Computed values

## added Ru atom in a-SiCN:H (H content 21 at.%), q = 0, average of the lowest-energy sites of the cells
r2SCAN meta-GGA results
remark: this method missed its lab check; the glass is a bond-switching model; the guest binds to a flaw of the glass in some cells
d_min(Ru–X), X = any neighbouring atom: 1.77 angstrom

## interstitial Ru in amorphous Ga2O3, q = +4, average of the lowest-energy sites of the cells
r2SCAN meta-GGA results
remark: this method missed its lab check; a learned potential made the glass
d_min(Ru–X), X = any neighbouring atom: 1.88 angstrom

## interstitial Ru in amorphous LaAlO3, q = +2, average of the lowest-energy sites of the cells
r2SCAN meta-GGA results
remark: this method missed its lab check; a learned potential made the glass
d_min(Ru–X), X = any neighbouring atom: 1.98 angstrom

## an extra Ru atom in amorphous SiO2 with one OH group to six Si, charge 0, mean over cells' lowest sites
r2SCAN meta-GGA results
remark: this method missed its lab check; the glass is a bond-switching model
d_min(Ru–X), X = any neighbouring atom: 1.72 angstrom